Formula  Space group  System  Functional  Remark  Result
Mo  #229  complex of two copper atoms replacing two molybdenum atoms, supercell, N$_{sites}$ = 108  r²SCAN  this method missed its lab check on indium's pairs in Cu and Ag  binding energy of the lowest-energy configuration found (positive = attractive) 0.235 eV
Cu  #225  pair of substitutional Ni and F atoms on the Cu sublattice, supercell of 108 sites, pair distance 2.07 Å, ideal sites 2.53 Å apart, 4 shared host neighbours  r²SCAN  this method missed its lab check on indium's pairs in Cu and Ag  binding energy (positive for attraction) -0.107 eV
Ru  P63/mmc  H-S pair (interstitial H and S on Ru's site), 96-site supercell, 3.71 Å apart, sharing no host neighbours, H beside 6 Ru  r²SCAN  not checked against measurements  binding energy (positive for attraction) 0.047 eV
Ir  Fm-3m  Mn-C pair (Mn on Ir's site and interstitial C), 108-site supercell, 3.37 Å apart, sharing 3 host neighbours, C beside 6 Ir  PBEsol on rescaled r2SCAN geometries  not checked against measurements  binding energy (positive for attraction) 0.107 eV